{"formula": "corundum (alumina)", "case": "Mg–Ge defect pair (Mg_{Al}–Ge_{Al}), charge-state-specific ground-state geometry", "xc": "HSE06", "remark": "not checked against measurements", "change in defect formation energy at -1.5% volumetric strain under hydrostatic deformation, charge state 0 [meV]": 128, "change in defect formation energy at +1.5% volumetric strain under hydrostatic deformation, charge state 0 [meV]": -126, "formation energy at -2% (001) biaxial strain relative to the unstrained crystal, q = 0 [meV]": 290, "formation energy at +2% (001) biaxial strain relative to the unstrained crystal, q = 0 [meV]": -288, "strain-induced shift in formation energy for the lowest-energy defect orientation, uniaxial stress along [100], -1% strain, q = 0 [meV]": 50, "strain-induced shift in formation energy for the lowest-energy defect orientation, uniaxial stress along [100], +1% strain, q = 0 [meV]": -51}
{"formula": "BN", "sg": "F-43m", "case": "Mg on B's site next to a vacancy of N, in its lowest form at each charge", "xc": "HSE06", "remark": "not checked against measurements", "formation energy change ΔE_form at the VBM for defect charge +1 and a -1.5% hydrostatic change in cell volume [meV]": 289, "formation energy change ΔE_form at the VBM for defect charge +1 and a +1.5% hydrostatic change in cell volume [meV]": -292, "change in defect formation energy at -2% biaxial strain in the (001) plane, most favorable orientation, charge state +1, Fermi level at the VBM [meV]": 636, "change in defect formation energy at +2% biaxial strain in the (001) plane, most favorable orientation, charge state +1, Fermi level at the VBM [meV]": -486, "ΔE_form (-1% strain, uniaxial stress ∥ [110], q = +1, EF at VBM, most stable orientation) [meV]": 162, "ΔE_form (+1% strain, uniaxial stress ∥ [110], q = +1, EF at VBM, most stable orientation) [meV]": -155}
{"formula": "GaAs (gallium arsenide)", "case": "Pd-for-Ga substitution (Pd_{Ga}), charge-state-specific ground-state geometry", "xc": "HSE06", "remark": "the spin is unsure", "formation energy change ΔE_form at the VBM for defect charge -1 and a -1.5% hydrostatic change in cell volume [meV]": 0, "formation energy change ΔE_form at the VBM for defect charge -1 and a +1.5% hydrostatic change in cell volume [meV]": -1, "change in defect formation energy at -2% biaxial strain in the (001) plane, most favorable orientation, charge state -1, Fermi level at the VBM [meV]": -197, "change in defect formation energy at +2% biaxial strain in the (001) plane, most favorable orientation, charge state -1, Fermi level at the VBM [meV]": -219, "ΔE_form (-1% strain, uniaxial stress ∥ [110], q = -1, EF at VBM, most stable orientation) [meV]": -83, "ΔE_form (+1% strain, uniaxial stress ∥ [110], q = -1, EF at VBM, most stable orientation) [meV]": -93}
{"formula": "tetragonal germanium dioxide", "case": "Si–Ga defect pair (Si_{Ge}–Ga_{Ge}), charge-state-specific ground-state geometry", "xc": "HSE06", "remark": "the supercell may bias an open shell's anisotropy; not checked against measurements", "formation energy change ΔE_form at the VBM for defect charge +1 and a -1.5% hydrostatic change in cell volume [meV]": 15, "formation energy change ΔE_form at the VBM for defect charge +1 and a +1.5% hydrostatic change in cell volume [meV]": -22, "formation enthalpy change of the defect in charge state +1 with +2% equibiaxial strain in the (001) plane, Fermi energy at the valence-band edge [meV]": -75, "ΔEf (q = +1, EF = E_VBM) at -1% strain under uniaxial stress along [100] [meV]": -2, "ΔEf (q = +1, EF = E_VBM) at +1% strain under uniaxial stress along [100] [meV]": -14}
{"formula": "ferroelectric orthorhombic hafnium oxide", "case": "vacancy–Y defect pair (V_{O}–Y_{Hf}), charge-state-specific ground-state geometry", "xc": "HSE06", "remark": "not checked against measurements", "formation energy change ΔE_form at the VBM for defect charge +1 and a -1.5% hydrostatic change in cell volume [meV]": 105, "formation energy change ΔE_form at the VBM for defect charge +1 and a +1.5% hydrostatic change in cell volume [meV]": -111, "formation enthalpy change of the defect in charge state +1 with -2% equibiaxial strain in the (001) plane, Fermi energy at the valence-band edge [meV]": 101, "formation enthalpy change of the defect in charge state +1 with +2% equibiaxial strain in the (001) plane, Fermi energy at the valence-band edge [meV]": -132, "ΔEf (q = +1, EF = E_VBM) at -1% strain under uniaxial stress along [100] [meV]": 31, "ΔEf (q = +1, EF = E_VBM) at +1% strain under uniaxial stress along [100] [meV]": -37}
{"formula": "hafnon (hafnium silicate)", "case": "N–La defect pair (N_{O}–La_{Hf}), charge-state-specific ground-state geometry", "xc": "HSE06", "remark": "the supercell may bias an open shell's anisotropy; not checked against measurements", "change in defect formation energy at -1.5% volumetric strain under hydrostatic deformation, charge state 0 [meV]": 440, "change in defect formation energy at +1.5% volumetric strain under hydrostatic deformation, charge state 0 [meV]": -429, "formation energy at -2% (001) biaxial strain relative to the unstrained crystal, q = 0 [meV]": 864, "formation energy at +2% (001) biaxial strain relative to the unstrained crystal, q = 0 [meV]": -761, "strain-induced shift in formation energy for the lowest-energy defect orientation, uniaxial stress along [100], -1% strain, q = 0 [meV]": 169, "strain-induced shift in formation energy for the lowest-energy defect orientation, uniaxial stress along [100], +1% strain, q = 0 [meV]": -220}
{"formula": "HfZrO4", "sg": "Pc", "case": "Al on Hf's site next to Si on Hf's site, an ordered alloy, in its lowest form at each charge", "xc": "HSE06", "remark": "not checked against measurements", "formation energy change ΔE_form at the VBM for defect charge -1 and a -1.5% hydrostatic change in cell volume [meV]": 14, "formation energy change ΔE_form at the VBM for defect charge -1 and a +1.5% hydrostatic change in cell volume [meV]": -36, "formation enthalpy change of the defect in charge state -1 with -2% equibiaxial strain in the (001) plane, Fermi energy at the valence-band edge [meV]": 40, "formation enthalpy change of the defect in charge state -1 with +2% equibiaxial strain in the (001) plane, Fermi energy at the valence-band edge [meV]": -316, "ΔEf (q = -1, EF = E_VBM) at -1% strain under uniaxial stress along [100] [meV]": 70, "ΔEf (q = -1, EF = E_VBM) at +1% strain under uniaxial stress along [100] [meV]": -100}
{"formula": "GaN (gallium nitride)", "case": "N–Si defect pair (Nᵢ–Si_{Ga}), charge-state-specific ground-state geometry", "xc": "HSE06", "remark": "not checked against measurements", "change in defect formation energy at -1.5% volumetric strain under hydrostatic deformation, charge state 0 [meV]": 125, "change in defect formation energy at +1.5% volumetric strain under hydrostatic deformation, charge state 0 [meV]": -121, "formation energy at -2% (001) biaxial strain relative to the unstrained crystal, q = 0 [meV]": 54, "formation energy at +2% (001) biaxial strain relative to the unstrained crystal, q = 0 [meV]": -246, "strain-induced shift in formation energy for the lowest-energy defect orientation, uniaxial stress along [100], -1% strain, q = 0 [meV]": -29, "strain-induced shift in formation energy for the lowest-energy defect orientation, uniaxial stress along [100], +1% strain, q = 0 [meV]": -70}
{"formula": "4H-silicon carbide", "case": "Ti–As defect pair (Ti_{Si}–As_{Si}), charge-state-specific ground-state geometry", "xc": "HSE06", "remark": "not checked against measurements", "change in defect formation energy at -1.5% volumetric strain under hydrostatic deformation, charge state 0 [meV]": 198, "change in defect formation energy at +1.5% volumetric strain under hydrostatic deformation, charge state 0 [meV]": -194, "formation energy at -2% (001) biaxial strain relative to the unstrained crystal, q = 0 [meV]": 552, "formation energy at +2% (001) biaxial strain relative to the unstrained crystal, q = 0 [meV]": -569, "strain-induced shift in formation energy for the lowest-energy defect orientation, uniaxial stress along [100], -1% strain, q = 0 [meV]": 97, "strain-induced shift in formation energy for the lowest-energy defect orientation, uniaxial stress along [100], +1% strain, q = 0 [meV]": -131}
{"formula": "cubic BAs", "sg": "F-43m", "case": "Si on B's site next to Si on B's site, in its lowest form at each charge", "xc": "HSE06", "remark": "the pair may not be bound; not checked against measurements", "formation energy change ΔE_form at the VBM for defect charge +1 and a -1.5% hydrostatic change in cell volume [meV]": 371, "formation energy change ΔE_form at the VBM for defect charge +1 and a +1.5% hydrostatic change in cell volume [meV]": -359, "change in defect formation energy at -2% biaxial strain in the (001) plane, most favorable orientation, charge state +1, Fermi level at the VBM [meV]": 760, "change in defect formation energy at +2% biaxial strain in the (001) plane, most favorable orientation, charge state +1, Fermi level at the VBM [meV]": -648, "ΔE_form (-1% strain, uniaxial stress ∥ [110], q = +1, EF at VBM, most stable orientation) [meV]": 199, "ΔE_form (+1% strain, uniaxial stress ∥ [110], q = +1, EF at VBM, most stable orientation) [meV]": -160}
{"formula": "Si (silicon)", "case": "Pt–B defect pair (Pt_{Si}–B_{Si}), charge-state-specific ground-state geometry", "xc": "HSE06", "formation energy change ΔE_form at the VBM for defect charge -1 and a -1.5% hydrostatic change in cell volume [meV]": -207, "formation energy change ΔE_form at the VBM for defect charge -1 and a +1.5% hydrostatic change in cell volume [meV]": 198, "change in defect formation energy at -2% biaxial strain in the (001) plane, most favorable orientation, charge state -1, Fermi level at the VBM [meV]": -721, "change in defect formation energy at +2% biaxial strain in the (001) plane, most favorable orientation, charge state -1, Fermi level at the VBM [meV]": 45, "ΔE_form (-1% strain, uniaxial stress ∥ [110], q = -1, EF at VBM, most stable orientation) [meV]": -218, "ΔE_form (+1% strain, uniaxial stress ∥ [110], q = -1, EF at VBM, most stable orientation) [meV]": -42}